First-principles data

non-crystalline HfO₂ with 6.7 surface OH groups per square nanometer, reaction O-H* + Hf(NMe2)4 → O-Hf(NMe2)3* + HNMe2 (Hf(NMe2)4 = tetrakis(dimethylamido)hafnium) at a full inhibitor layer of butyl(dimethylamino)dimethylsilane (bound by SiMe2(nBu)(NMe2) + H* → SiC6H15* + C2H7N; 2.5 per nm²), less one molecule per cell,, 1.19 nm² cell by HSE06-D3(BJ)//r2SCAN+rVV10 (remark: not checked against measurements; one patch of a glass that a learned potential made) -> transition-state energy (relative to the separated reactants) -0.59 eV, activation barrier (from the adsorbed state) 0.06 eV, shift of the transition-state energy by the inhibitor (inhibited less uninhibited surface, each at its best site) 1.47 eV, reaction energy (from the separated reactants to the adsorbed products) -1.38 eV, reaction energy (from the separated reactants to the separated products) -1.29 eV